Calculated properties

* B33 HfPt [Cmcm]: DFT (r2SCAN) rms displacement along one axis at 0 K (Hf) 0.030 Å, rms displacement along one axis at 0 K (Pt) 0.030 Å
* Ho(OH)3 [P63/m]: DFT (r2SCAN) rms displacement along one axis at 0 K (Ho) 0.032 Å, rms displacement along one axis at 0 K (O) 0.060 Å, rms displacement along one axis at 0 K (H) 0.151 Å
* BiSe2 [C2/m]: r2SCAN+rVV10 rms displacement along one axis at 0 K (Bi) 0.040 Å, rms displacement along one axis at 0 K (Se) 0.047 Å
* tetragonal RbInTe<sub>2</sub> [I4/mcm, #140]: r2SCAN+rVV10 rms displacement along one axis at 0 K (Rb) 0.055 Å, rms displacement along one axis at 0 K (In) 0.044 Å, rms displacement along one axis at 0 K (Te) 0.044 Å
* rhombohedral SrSiF [R-3m, #166]: DFT (r2SCAN) rms displacement along one axis at 0 K (Sr) 0.041 Å, rms displacement along one axis at 0 K (Si) 0.051 Å, rms displacement along one axis at 0 K (F) 0.064 Å
* monoclinic BaLaCuTe<sub>3</sub> [P2<sub>1</sub>/m, #11]: r2SCAN+rVV10 rms displacement along one axis at 0 K (Ba) 0.042 Å, rms displacement along one axis at 0 K (La) 0.038 Å, rms displacement along one axis at 0 K (Cu) 0.065 Å, rms displacement along one axis at 0 K (Te) 0.042 Å
* manganotapiolite (MnTa<sub>2</sub>O<sub>6</sub>): r2SCAN+U rms displacement along one axis at 0 K (Mn) 0.043 Å, rms displacement along one axis at 0 K (Ta) 0.029 Å, rms displacement along one axis at 0 K (O) 0.055 Å
* hexagonal AlZr<sub>3</sub>N<sub>2</sub> [P6<sub>3</sub>/mmc, #194]: DFT (r2SCAN) rms displacement along one axis at 0 K (Al) 0.057 Å, rms displacement along one axis at 0 K (Zr) 0.032 Å, rms displacement along one axis at 0 K (N) 0.052 Å